Calculated properties

| Formula | Symmetry | Case | Theory | Remark | Substitutional energy [eV] |
|---|---|---|---|---|---|
| CsKIn2Pb2 | P4mm | Ca substituting for K, 1 in 4 | r2SCAN+SOC | doubtful | -0.15 |
| Hf2CrSi2 | P4/mbm | Cu substituting for Cr, 1 in 6 | GGA-PBEsol | - | 0.00 |
| MoN | P3m1 | Sb substituting for Mo, 1 in 18 | r2SCAN+SOC | - | 4.26 |
| tetragonal Cr2B | - | Mn_{Cr}, on 1 of 16 sublattice sites | r2SCAN+rVV10 | - | 0.02 |
| CoTa2 | I4/mcm | W_{Ta}, on 1 of 16 sublattice sites | HSE | - | 0.48 |
| Ba3SrNb2O9 | P-3m1 | Zr substituting for Nb, 1 in 4 | GGA-PBEsol | - | 1.16 |
| MnRb2Cl4 | I4/mmm | Br_{Cl} (next to 1 Mn), on 1 of 16 sublattice sites | r²SCAN | - | 0.34 |
| Pd3Te4 | C2/m | I_{Te} (4-fold site), on 1 of 16 sublattice sites | MACE-MPA-0 (machine-learned potential) | - | 0.37 |
| Ga3Au4La2Sb | P-4m2 | Sn_{Sb}, on 1 of 4 sublattice sites | r²SCAN | - | -0.20 |
| NaHF2 | Pnnm | Cd_{Na}, on 1 of 8 sublattice sites | r²SCAN | - | 4.14 |
| GeSi5 | Pmn21 | Ga_{Ge}, on 1 of 4 sublattice sites | HSE | - | 0.86 |
| cinnabar-type HgO | - | Ge_{O}, on 1 of 12 sublattice sites | vdW-DF2 | - | 2.10 |
| Mo3Se4 | R-3 | C substituting for Se (3-fold site), 1 in 16 | HSE | - | 2.79 |
| NbKRb2O4 | I-42m | Ca_{K}, on 1 of 4 sublattice sites | HSE | doubtful: it includes the strain energy of another functional's geometry | 0.38 |
| MnO | R-3m | Fe substituting for Mn, under -3.6% of biaxial strain in the (0001) plane, 1 in 14 | r²SCAN | doubtful: it includes the strain energy of another functional's geometry | 1.58 |
| ordered InP0.4As0.2Sb0.4 | Cm | O_{P}, on 1 of 6 sublattice sites | MACE-MPA-0 (machine-learned potential) | - | -1.23 |
| ordered Ge0.375Si0.625 | I-42m | As_{Ge} (site 1 of 2), on 1 of 24 sublattice sites | r2SCAN+SOC | doubtful: it includes the strain energy of another functional's geometry | 0.49 |
| A15 Mo3Ge | - | Nb_{Mo}, on 1 of 24 sublattice sites | GGA-PBEsol | - | -0.51 |
| BiRh2La5 | Fmmm | Pb_{Bi}, on 1 of 4 sublattice sites | DFT-LDA | doubtful: it includes the strain energy of another functional's geometry | 0.61 |
| Pt3Sc2Ca | P4/mmm | Sr_{Ca}, on 1 of 4 sublattice sites | SCAN+rVV10 | doubtful: it includes the strain energy of another functional's geometry | 0.56 |
| ordered Hf0.2Zr0.8Zn | P4/mmm | Mo_{Hf}, on 1 of 4 sublattice sites | HSE | doubtful: it includes the strain energy of another functional's geometry | 1.77 |
| Ga7Te10 | R32 | Mo_{Te} (site 2 of 5), on 1 of 20 sublattice sites | HSE | - | 3.86 |
| Co3N | P6322 | As_{Co}, on 1 of 18 sublattice sites | MACE-MPA-0 (machine-learned potential) | - | 0.55 |
| thortveitite (Sc2Si2O7) | C2/m | Ru substituting for Si, 1 in 8 | r²SCAN | - | 7.51 |
| Pt3Hf2Se5Te5 | Cm | Cl_{Se} (site 1 of 5), on 1 of 10 sublattice sites | TM | doubtful: it includes the strain energy of another functional's geometry | 0.11 |
| PbS | P63/mmc | Sn_{Pb}, on 1 of 18 sublattice sites | MACE-MPA-0 (machine-learned potential) | - | 0.28 |
| BiBa2 | I4/mmm | Pb_{Bi}, on 1 of 10 sublattice sites | GGA-PBEsol | - | 0.93 |
| scheelite-type WBaO4 | I41/a | Ti_{W}, on 1 of 8 sublattice sites | HSE | - | 3.62 |
| MgBaTe2O7 | Ama2 | Se_{O} (site 1 of 5), on 1 of 28 sublattice sites | GGA-PBEsol | doubtful: the cell isn't fully relaxed | 2.81 |
| tetragonal InTe | I4/mcm | P_{Te}, on 1 of 16 sublattice sites | GGA-PBEsol | doubtful: it includes the strain energy of another functional's geometry | 0.92 |
| ordered Ba0.5Sr0.5Ge | Pmc21 | La_{Ba}, on 1 of 8 sublattice sites | PET-MAD-S 1.6 (machine-learned potential) | - | -0.30 |
| 2H-TaSe2 | P63/mmc | La_{Ta}, on 1 of 8 sublattice sites | DFT-LDA | doubtful: it includes the strain energy of another functional's geometry | 0.68 |